According to transition-state theory with Eckart tunneling on PW6B95-D3(BJ)//ωB97X-D3(BJ), the gas-phase reaction MoOCl4 + HOSiH2OSiH2OH → MoO(OSiH2OSiH2OH)Cl3 + HCl (path: proton relay through the neighboring OH; second reactant: a molecular model of a pair of neighbouring silanols; surface modeled: silica) (remark: not checked against measurements; the direct proton transfer may be lower) has a log10 of the rate constant in cm³ molecule⁻¹ s⁻¹ (100 °C, high-pressure limit) of -18.2, a log10 of the rate constant in cm³ molecule⁻¹ s⁻¹ (200 °C, high-pressure limit) of -17.9, a log10 of the rate constant in cm³ molecule⁻¹ s⁻¹ (300 °C, high-pressure limit) of -17.7 and a log10 of the rate constant in cm³ molecule⁻¹ s⁻¹ (400 °C, high-pressure limit) of -17.6. At the r²SCAN+rVV10 level, the reaction C3H9OSi* + H* → C3H10OSi at a full inhibitor layer of (dimethylamino)trimethylsilane (bound by SiMe3(NMe2) + H* → SiC3H9* + C2H7N; 3.4 per nm²) on a-InGaZnO4 (6.9 OH/nm²) (slab cell with a surface area of 1.16 nm²) (remark: this method missed its lab check on layers' densities and losses; one patch of a glass that a learned potential made; the slab has a lower form) shows a reaction energy (to the adsorbed products) of 1.40 eV, a reaction energy (to the separated products) of 2.88 eV and a desorption energy of the gaseous product of 1.48 eV. At the ωB97M-V/SMD//B3LYP-D4 level, the H3PO4-promoted aqueous-phase hydrolysis of the Si-O linkage in the SiF3-OSi(OH)3 cluster representing SiO2 (plus 3 explicit H2O, etchant conc. 1 M, proceeding associatively) (remark: this method missed its lab check) shows an electronic energy of the reactant complex relative to the separated reactants of -56.4 kJ/mol, an electronic energy of the first intermediate relative to the separated reactants (adduct) of -65.2 kJ/mol, an electronic energy of the second transition state relative to the separated reactants (Si-O forms) of -42.7 kJ/mol, an electronic energy of the second intermediate relative to the separated reactants (adduct) of -64.3 kJ/mol, an electronic energy of the third transition state relative to the separated reactants (2 H transfers) of -47.2 kJ/mol and an electronic energy of the third intermediate relative to the separated reactants (adduct) of -52.3 kJ/mol. According to B3LYP-D4/C-PCM, the Si-N cleavage reaction in the SiN_x wet etch by aqueous HF (model cluster Si(OH)3-NHSi(OH)3) (plus 3 explicit H2O, etchant conc. 1 M, proceeding associatively) (remark: this method missed its lab check; ωB97M-V's Si-N barriers are far below those from measured etch rates) has a Gibbs energy rise at 25 °C (between the two points that set ωB97M-V's barrier) of 43.8 kJ/mol. At the r²SCAN-D4//ωB97X-D3(BJ) level, the gas-phase electron-impact dissociative ionization e + SOBr2 → SOBr⁺ + Br + 2e (remark: not checked against measurements) shows a thermochemical threshold energy at 0 K of 11.16 eV. According to r²SCAN+rVV10//rev-vdW-DF2, titanium disilicide(001) (Fddd) (axes: 4.8 × 8.3 × 8.5 Å) (remark: not checked against measurements) has a surface energy of 2.25 J/m². At the HSE06 level, CsCl-type YTl (r2SCAN lattice parameters and atomic positions) shows a product ρλ of resistivity and mean free path (constant mean free path) of 17.9 ×10⁻¹⁶ Ω m². At the ωB97X-D3(BJ) level, gaseous WF5(NCO)⁻ (doublet, anion of: pentafluoro(isocyanato)tungsten) shows a shortest W-F distance (center to ligand) of 1.864 Å, a longest W-F distance (center to ligand) of 1.919 Å, a W-N distance of 2.031 Å, a smallest F-W-F angle of 89 degrees, a largest F-W-F angle of 180 degrees and a smallest F-W-N angle of 90 degrees.